Simulation summary

According to PET-MAD-S 1.6 (machine-learned potential), LaAlTiO5 (C2/c, no. 15) (+3% biaxial strain parallel to (001)) has a mean atomic volume of 13.1 A^3/atom.